First-principles data

Within SevenNet-0 (machine-learned potential), Y3ZnN (P4/mmm) is found to have a volume of 21.5 Å³/atom. Within DFT (r2SCAN), InB3N3P (Amm2) is found to have a volume of 14.5 Å³/atom. Within DFT-PBEsol, TiZrHf2Si4 (Pm) (-4.5% uniaxial strain along [100]) is found to have a volume of 16.0 Å³/atom. Nb3TiS4Se4 (P3m1) was studied in r2SCAN+D3(BJ)-ATM, where its volume equals 21.2 Å³/atom.